DFT results

| compound | symmetry | case | method | remark | defect formation energy [eV] |
|---|---|---|---|---|---|
| Na2LaBiTe4 | P2/m, no. 10 | neutral V_Na defect (site 2 of 2), 32-site supercell, all Δμ = 0 relative to the elemental phases | r2SCAN+D4 | - | 3.22 |
| Tl2PdClBr3 | Amm2 | neutral Br vacancy (site 2 of 2), 28-atom cell, from the pure elements | hybrid DFT (HSE06) | doubtful: it includes the strain energy of another functional's geometry | 1.71 |
| ScHf6N8 | Fm-3m | neutral O interstitial, 30-atom cell, from the pure elements | rev-vdW-DF2 | doubtful: it includes the strain energy of another functional's geometry | 0.59 |
| SrY3Zn4 | P4/mmm | neutral Sr vacancy, 32-atom cell, from the pure elements | DFT (r2SCAN) | - | 1.81 |
| Ca2MnSnSe4 | P2/m, no. 10 | neutral Sn_Se defect (next to 3 Ca, 1 Mn and 2 Sn), 32-site supercell, all Δμ = 0 relative to the elemental phases | r2SCAN+rVV10 | - | 3.88 |
| Y2MnPt3Al4 | P-4m2, no. 115 | neutral V_Pt defect (5-fold site), 30-site supercell, all Δμ = 0 relative to the elemental phases | hybrid DFT (HSE06) | doubtful: it includes the strain energy of another functional's geometry | 3.30 |
| Mg11YCu | C2/m | neutral Y-on-Cu antisite, 52-atom cell, from the pure elements | DFT (PBEsol) | doubtful | 0.89 |
| Ca2CoNi3P4 | P-4m2 | neutral Ca vacancy, 40-atom cell, from the pure elements | DFT (PBEsol) | - | 3.57 |